DFT results

At the r2SCAN ΔSCF on r2SCAN+rVV10 geometries level, a C atom (in C11H24N3Zr; bonded to H, 2 C and Zr; one of 5 alike) of reacted ZrCp(NMe2)3 (turned into C11H24N3Zr (with H from the slab, on O)) on (2×1)-reconstructed Si(100) surface with one Si–OH and one Si–H per dimer, all Si–OH on the same side of the row (adsorbate coverage of 0.85 per nm²) (remark: its lab check passed, but had no case like this; other products may be lower) shows a core-level C 1s binding energy (from the vacuum level of the adsorbate-free surface, calibrated to one measured line) of 289.48 eV.

According to ωB97X-D3(BJ), gaseous GeN (name: germanium mononitride) has a Ge-N distance of 1.728 Å.

At the RPBE//rev-vdW-DF2 level, Mo(NH3)(CO)3* dissociation to Mo(NH2)(CO)3* and H* on the Mo/N termination of β-Mo2N(001) shows an activation barrier from the adsorbed reactant of 1.34 eV.

According to r2SCAN, a Zn atom (neighbours O at 1.84, 1.87 and 1.94 Å; nearest metal Ga at 2.71 Å; 2.36 Å from the defect) at an O vacancy (charge +2; the missing O was bonded to 1 In, 1 Ga and 1 Zn; nearest metals In at 2.3 Å, Zn at 2.4 Å, Ga at 2.7 Å, Zn at 2.9 Å and Zn at 3.5 Å) in underdense amorphous InGaZnO4 of density 4.75 g/cm³ (remark: not checked against measurements; a learned potential made the glass; includes a lasting rearrangement of the glass; without the cell's charged background, about 0.2 eV higher per unit of positive charge; with the core hole its sign may differ) has an initial-state Zn 1s binding-energy shift (relative to its element's mean in the defect-free film) of 0.95 eV and an initial-state Zn 1s binding-energy shift (relative to the same atom without the defect) of 1.32 eV.

At the r2SCAN+rVV10 level, tetragonal (P42/nmc) HfO2 with Ti on 9.38% of the cation sites (stress-free, one quasi-random Hf29Ti3O64 cell) (remark: this method missed its lab check; the tetragonal cell is distorted, and is tetragonal only on average) shows an energy relative to the polar Pca21 phase of 45.7 meV per formula unit.

According to PBE0-D3(BJ)//ωB97X-D3(BJ), gaseous RhI2 (name: rhodium diiodide) (remark: not checked against measurements; probably a little low, as the bonds to iodine come out too short) has an anion vertical detachment energy of 3.41 eV.

At the r2SCAN+rVV10 level, SrHfO3 perovskite ((111)-oriented film under -2% biaxial strain, space group P21/c, pseudocubic setting with a ≤ b ≤ c) (remark: not checked against measurements) shows a lattice constant a of 4.036 Å, a lattice constant b of 4.048 Å, a lattice constant c of 4.048 Å, a volume per formula unit of 66.06 Å³, a mean bond angle at the anions that join octahedra of 156.4 degrees and a largest deviation of a cell angle from 90° of 1.5 degrees.

According to PBEsol (partly with r2SCAN force constants) + T-matrix, In on a lattice site in diamond (C) (charge state +1, 2 unpaired electrons) (remark: not checked against measurements; leaves out scattering by the defect's spin or reorientation; rough, as its spin state depends on the k-points) has a resonant phonon-scattering frequency of 5.2 THz.

According to r2SCAN+rVV10, H2O adsorbed on a full inhibitor layer of benzotriazole (bound by benzotriazole → C6H4N3* + ½ H2; 4.7 per nm²) on bare Cu(111) (1.48 nm² cell) (remark: this method missed its lab check on layers' densities and losses; includes a rearrangement of the surface) has a molecular adsorption energy (negative if bound) of -0.53 eV.

According to scalar-relativistic r2SCAN, a single gas-phase pair of neutral Y and Tl atoms (state: lowest found, energy reference: free atoms) (remark: not checked against measurements; lacks spin-orbit coupling, which matters here) has an interaction energy (1.1 Å apart) of 180.1 eV, an interaction energy (1.2 Å apart) of 119.7 eV, an interaction energy (1.3 Å apart) of 80.92 eV, an interaction energy (1.4 Å apart) of 55.36 eV, an interaction energy (1.5 Å apart) of 38.12 eV and an interaction energy (1.6 Å apart) of 26.29 eV.

According to HSE06 ΔSCF, an O atom (bonded to 2 Si at 1.64 Å with an angle of 164°; 2.4 Å into the amorphous SiO2 from the Si/SiO2 interface at the channel's upper face) in a stack of Hf0.5Zr0.5O2/SiO2 on a (001)-oriented silicon substrate (remark: atoms' shifts narrowly missed their lab check; one small model of the interface) has a core-level O 1s binding-energy shift (relative to the mean line inside the amorphous SiO2 on the channel's upper face) of 0.07 eV.

At the rev-vdW-DF2 level, the reaction MoCp2Cl2* + Al* → MoCp2Cl* + AlCl* on Mo(110) (remark: this method missed its lab check; further bonds break past the saddle) shows an activation barrier from the separately adsorbed reactants of 0.11 eV.